Calculated properties

orthorhombic zinc chromium titanium sulfide (ZnCrTiS4) in Imma, absolute temperature 300 K; r2SCAN meta-GGA; κ_lat (a axis) 11 W/(m·K); lattice thermal conductivity along the b axis 12 W/(m·K); c-axis lattice thermal conductivity 12 W/(m·K)
rhombohedral vanadium molybdenum fluoride (VMoF6) in R-3, absolute temperature 600 K; r2SCAN+U; κ_lat (a axis) 4.1 W/(m·K); lattice thermal conductivity along the b axis 4.1 W/(m·K); c-axis lattice thermal conductivity 5.8 W/(m·K)
tetragonal gallium telluride (Ga2Te5) in I4/m, absolute temperature 600 K; r2SCAN+rVV10; lattice contribution to the thermal conductivity 1.5 W/(m·K); isotopically pure lattice thermal conductivity 1.5 W/(m·K); phonon thermal conductivity for a grain size of 100 nm 1.1 W/(m·K); phonon thermal diffusivity D_ph 1.2 mm²/s; volumetric specific heat at constant volume 1.31 MJ/(m³ K); heat-capacity-weighted anharmonic phonon linewidth as a percentage of frequency 3.0
tetragonal Sr2CuO2Br2 in I4/mmm, absolute temperature 300 K; r2SCAN+rVV10; κ_lat (a axis) 5.5 W/(m·K); lattice thermal conductivity along the b axis 5.5 W/(m·K); c-axis lattice thermal conductivity 1.1 W/(m·K)
monoclinic titanium selenide (TiSe3) in P2_1/m, absolute temperature 600 K; r2SCAN+rVV10; lattice contribution to the thermal conductivity 1.7 W/(m·K); isotopically pure lattice thermal conductivity 1.7 W/(m·K); phonon thermal conductivity for a grain size of 100 nm 1.4 W/(m·K); phonon thermal diffusivity D_ph 0.90 mm²/s; volumetric specific heat at constant volume 1.87 MJ/(m³ K); heat-capacity-weighted anharmonic phonon linewidth as a percentage of frequency 7.6
rhombohedral Ni2CrTi3(PO4)6 in R3, absolute temperature 300 K; r2SCAN+U; κ_lat (a axis) 3.4 W/(m·K); lattice thermal conductivity along the b axis 3.4 W/(m·K); c-axis lattice thermal conductivity 3.1 W/(m·K)
raspite (PbWO4) in P21/c, at 300 K; r2SCAN meta-GGA; lattice contribution to the thermal conductivity 1.3 W/(m·K); isotopically pure lattice thermal conductivity 1.3 W/(m·K); phonon thermal conductivity for a grain size of 100 nm 1.1 W/(m·K); phonon thermal diffusivity D_ph 0.60 mm²/s; volumetric specific heat at constant volume 2.12 MJ/(m³ K); heat-capacity-weighted anharmonic phonon linewidth as a percentage of frequency 3.5
Mg15ZnO16 in P4/mmm, at 300 K; r2SCAN meta-GGA; κ_lat (a axis) 24 W/(m·K); lattice thermal conductivity along the b axis 24 W/(m·K); c-axis lattice thermal conductivity 29 W/(m·K)
Ag3SnP7 in P21/m, at 600 K; r2SCAN meta-GGA; κ_lat (a axis) 1.4 W/(m·K); lattice thermal conductivity along the b axis 1.3 W/(m·K); c-axis lattice thermal conductivity 1.4 W/(m·K)
trigonal calcium platinum iridium oxide (CaPtIrO6) in P-31c, absolute temperature 600 K; r2SCAN meta-GGA; lattice contribution to the thermal conductivity 5.9 W/(m·K); isotopically pure lattice thermal conductivity 5.9 W/(m·K); phonon thermal conductivity for a grain size of 100 nm 4.7 W/(m·K); phonon thermal diffusivity D_ph 2.0 mm²/s; volumetric specific heat at constant volume 2.95 MJ/(m³ K); heat-capacity-weighted anharmonic phonon linewidth as a percentage of frequency 2.0
CaFe2O4 in Cmcm, at 600 K; r2SCAN+U; κ_lat (a axis) 3.5 W/(m·K); lattice thermal conductivity along the b axis 3.2 W/(m·K); c-axis lattice thermal conductivity 3.2 W/(m·K)
ScFe2Si2 in Pbcm, at 600 K; r2SCAN meta-GGA; lattice contribution to the thermal conductivity 7.5 W/(m·K); isotopically pure lattice thermal conductivity 7.6 W/(m·K); phonon thermal conductivity for a grain size of 100 nm 5.9 W/(m·K); phonon thermal diffusivity D_ph 2.5 mm²/s; volumetric specific heat at constant volume 3.03 MJ/(m³ K); heat-capacity-weighted anharmonic phonon linewidth as a percentage of frequency 1.2
monoclinic Sr2GaGeN in P2_1/m, absolute temperature 600 K; r2SCAN meta-GGA; lattice contribution to the thermal conductivity 1.9 W/(m·K); isotopically pure lattice thermal conductivity 1.9 W/(m·K); phonon thermal conductivity for a grain size of 100 nm 1.5 W/(m·K); phonon thermal diffusivity D_ph 1.1 mm²/s; volumetric specific heat at constant volume 1.73 MJ/(m³ K); heat-capacity-weighted anharmonic phonon linewidth as a percentage of frequency 4.3
orthorhombic barium zinc oxide (BaZnO2) in Pnma, absolute temperature 300 K; r2SCAN meta-GGA; κ_lat (a axis) 3.3 W/(m·K); lattice thermal conductivity along the b axis 5.2 W/(m·K); c-axis lattice thermal conductivity 3.2 W/(m·K)
trigonal Sr5Bi2Te2S6 in P-3m1, absolute temperature 300 K; r2SCAN+rVV10; lattice contribution to the thermal conductivity 2.6 W/(m·K); isotopically pure lattice thermal conductivity 2.6 W/(m·K); phonon thermal conductivity for a grain size of 100 nm 1.8 W/(m·K); phonon thermal diffusivity D_ph 1.9 mm²/s; volumetric specific heat at constant volume 1.37 MJ/(m³ K); heat-capacity-weighted anharmonic phonon linewidth as a percentage of frequency 1.5
monoclinic Ba3Si2As4 in C2/c, absolute temperature 600 K; r2SCAN+rVV10; κ_lat (a axis) 0.78 W/(m·K); lattice thermal conductivity along the b axis 0.68 W/(m·K); c-axis lattice thermal conductivity 0.69 W/(m·K)